Simulation summary

## Ni2SbTe2 (space group Amm2)
r2SCAN meta-GGA results
E_f: -0.2 eV atom⁻¹

## Si: the Si(001) surface with 1 N and 3 O added, structure 3a3f49
PBEsol results
energy relative to the initial configuration: -4.39 eV